First-principles data

## tetragonal Hf5C2N3 [No. 139], -2.4% [001] uniaxial strain
DFT (LDA) results
density of states N(E) averaged over approximately EF ± 0.2 eV: 0.228 states/eV per atom

## orthorhombic KCuNiO2 [No. 63]
DFT-r2SCAN results
maximum atom-resolved spin moment: 1.100 μ_B

## rhombohedral Ti4C3N [No. 166], -0.75% isotropic strain within the (0001) plane
DFT-PBE results
lattice parameter a: 3.029 Å
lattice parameter c: 29.97 Å
mass per unit volume: 5.053 g/cc
average distance from each atom to its closest neighbor: 2.132 Å
shortest N nearest-neighbour distance: 2.162 Å
distance from nitrogen to the furthest atom in its first coordination sphere: 2.162 Å

## MoWS2Se2 [P3m1]
DFT-PBEsol results
remark: doubtful: it includes the strain energy of another functional's geometry
formation enthalpy: -0.79 eV per atom